[HISS] ferroelectric orthorhombic HfO2, interstitial O, net spin 1 μB at charge -1 and 0 μB at charge -2 (remark: one charge is never the lowest (negative U); such values missed their lab check): emission FWHM at 0 K for electron capture in charge state -1 = 0.68 eV